DFT results

Within DFT-r2SCAN, substitutional hafnium on the indium site with additional hydrogen in the vicinity of the amorphous Al₂O₃/bixbyite In₂O₃(001) interface (in bixbyite In₂O₃, 3.7 Å from interface 1) (remark: one site in one model; not checked against measurements) is found to have a binding energy (positive if bound) relative to interstitial H 7.3 Å into the bixbyite In2O3 (Fermi level at the VBM of bixbyite In2O3) of -0.53 eV, a binding energy (positive if bound) relative to interstitial H 7.3 Å into the bixbyite In2O3 (Fermi level at mid-gap of bixbyite In2O3) of -0.53 eV and a binding energy (positive if bound) relative to interstitial H 7.3 Å into the bixbyite In2O3 (Fermi level at the CBM of bixbyite In2O3) of -0.53 eV.